Computed values

PBE+D3 run on akimotoite (MgSiO3) [R-3], (10-11) surface, 8.0 Å film (remark: doubtful: it includes the strain energy of another functional's geometry) finished: surface energy per unit area = 1.98 J m⁻²
r²SCAN run on HfTiMo2Si4 [C2/m], (100) surface, 12.5 Å film finished: work function = 3.92 eV
PBE+D3 run on Cu2ZnSnSe4 [I-42m], Ga substituting for Sn, 1 in 4 (remark: doubtful: it includes the strain energy of another functional's geometry) finished: substitution energy E_sub = -0.59 eV
HSE06@PBE run on B2NP(11-20) [P3m1], slab thickness = 8.7 Å finished: electron affinity χ = 3.37 eV
r²SCAN run on BaSrZrTiO6 [F-43m] finished: volume = 13.4 Å^3/atom
r²SCAN run on In2GaTe3 [P-3m1], neutral In monovacancy, supercell of 24 atoms finished: DOS within ~0.4 eV of EF = 0.328 states/eV per atom
LDA run on ScAg2, (001) film, about 14 Å thick, with Cu for the outermost Ag finished: DOS within ~0.2 eV of EF = 0.777 states/eV per atom
PBEsol run on CGeSi4(010) [Imm2], slab thickness = 3.6 Å finished: electron affinity χ = 4.23 eV
PBEsol run on MnO, (001) surface slab, thickness ≈ 11 Å, Mg substituted for the outermost Mn finished: net spin moment = 1.39 μB per atom
PBE run on Zr12MnNiTe4 [P-62m] finished: C33 = 176.4 GPa, C44 = 69.38 GPa, highest phonon frequency at q = 0 for the cell used in the calculation = 241.5 cm⁻¹, alloy formation enthalpy from the P-62m parent compounds Zr6MnTe2 and Zr6NiTe2 = -6.023 meV/atom
PBEsol run on KLiNb2O6 [C2], Ti substitutional on Nb (site 1 of 2), 1/6 substitution finished: net magnetic moment of the simulation cell (spin only) = 0.999 μ_B, largest local spin magnetic moment μ_spin = 0.397 μ_B
PBEsol run on Ni3Fe(100) [I4/mmm], slab thickness = 7.1 Å finished: work function = 4.49 eV
PBEsol run on SrCuP [P63/mmc], Pb substituting for Cu, 1 in 8 finished: DOS within ~0.4 eV of EF = 0.209 states/eV per atom
LDA run on GaSb(100) [I-4m2], slab thickness = 5.4 Å (remark: doubtful: it includes the strain energy of another functional's geometry) finished: surface energy per unit area = 0.38 J m⁻²
PBEsol run on EuIn2Bi2(10-10) [P-3m1], slab thickness = 13.9 Å (remark: doubtful) finished: DOS within ~0.2 eV of EF = 0.705 states/eV per atom, spin polarisation near the Fermi level = 50.92 %
r2SCAN+D3(BJ)-ATM run on NbWMo [P3m1] finished: DOS within ~0.4 eV of EF = 0.467 states/eV per atom
SCAN run on In2GaSe2S, atomically thin sheet (remark: doubtful: it includes the strain energy of another functional's geometry) finished: mixing enthalpy ΔH_mix with respect to In2GaSe3 and In2GaS3 in the same 2D structure = 0.453 meV/atom
PBEsol run on HfFe6Ge6(10-11) [P6/mmm], slab thickness = 11.3 Å (remark: not the ground state) finished: work function = 4.64 eV
PBE run on HfW(100) [Cmmm], slab thickness = 8.3 Å finished: work function = 3.63 eV
PBEsol run on SiGe [Fm-3m] finished: computed energy band gap = 0.00 eV [experimental value: Si0.5Ge0.5 (alloy, amorphous): optical gap = 1.45 eV (film, hydrogenated a-Si,Ge:H, about 50 at.% Ge, glow discharge, Tauc plot)]
PBE run on In, (001) surface slab, thickness ≈ 7 Å, Fe substituted for the outermost In finished: net spin moment = 1.28 μB per atom
PBEsol run on PtPdNi2 [Pmmm] finished: DOS within ~0.2 eV of EF = 1.556 states/eV per atom, spin polarisation near the Fermi level = -65.24 %, largest local spin magnetic moment μ_spin = 0.768 μ_B
PBE+D3 run on Ga2TeSe [R3m], sheet, 3 layers (remark: doubtful) finished: electron affinity χ = 3.63 eV
MACE-MPA-0 (machine-learned potential) run on SnGeO4 [Pmmm] finished: volume = 11.2 Å^3/atom